DFT results

Calculations on Bi2Si2O7 (C2/m) (+0.5% biaxial strain in the (001) plane) with HSE06 hybrid DFT yield a lattice parameter a of 7.104 Å, a b of 9.395 Å, a c-axis lattice parameter of 4.689 Å, a density ρ of 6.325 g/cm3, an avg. NN distance r_NN of 1.750 Å and a shortest center-to-vertex distance in the Si coordination polyhedron of 1.625 Å.
With DFT (PBEsol), we obtain for LaAgAuGa2 (No. 129) a lattice parameter a of 4.422 Å, a c-axis lattice parameter of 10.45 Å, a density ρ of 9.481 g/cm3 and an avg. NN distance r_NN of 2.710 Å.
Calculations on Ba3Al2GeSi (Imm2) with r2SCAN meta-GGA yield a lattice parameter a of 4.323 Å, a b of 5.151 Å, a c-axis lattice parameter of 19.99 Å, a density ρ of 4.227 g/cm3 and an avg. NN distance r_NN of 2.981 Å.
Calculations on AgBiTe2 (R3m) with DFT (PBEsol) yield a lattice parameter a of 4.769 Å, a c-axis lattice parameter of 21.84 Å, a density ρ of 6.627 g/cm3 and an avg. NN distance r_NN of 2.836 Å. When AgBiTe2 (room-temperature phase, hexagonal) is measured, the density is 8.3 g/cm³ (298 K, not thermodynamically stable, X-ray).